Simulation summary

When the nitrogen-hydrogen pair (N_{O}–H_{i}) in monoclinic HfO2 (space group P21/c) (on O bonded to 3 Hf at 2.08 Å on average, magnetization 1 μB per cell at charge +3 and 0 μB per cell at charge +2, not the lowest-energy form at charge +3) is calculated with r2SCAN meta-GGA (remark: it has rearranged away from the named sites; one charge is never the lowest (negative U); the pair isn't bound at some charges; one charge would lose its carrier to a band; such values missed their lab check), the ħΩ (charge +3, +3/+2 configuration coordinate) is 33 meV, the relaxation energy in charge state +2, from the equilibrium geometry of charge state +3 is 1.23 eV, the S (q = +2, from the q = +3 geometry) is 29, the ħΩ (charge +2, +3/+2 configuration coordinate) is 37 meV and the PL FWHM (0 K, electron capture, initial charge +3) is 0.59 eV.
We ran HSE06 hybrid DFT on a vacancy of Ga next to a vacancy of O in InGaZnO4 (space group P2/m) (with its cations ordered, on the O site with 2 Ga + 2 Zn neighbours at a mean 1.99 Å, net spin 1 μB at charge +2 and 2 μB at charge +1, in a metastable form at charge +2) (remark: may be a broken-symmetry spin state; one charge is never the lowest (negative U); such values missed their lab check) and found that its ħΩ (charge +2, +2/+1 configuration coordinate) is 26 meV, its relaxation energy in charge state +1, from the equilibrium geometry of charge state +2 is 0.99 eV, its S (q = +1, from the q = +2 geometry) is 29, its ħΩ (charge +1, +2/+1 configuration coordinate) is 29 meV and its PL FWHM (0 K, electron capture, initial charge +2) is 0.43 eV.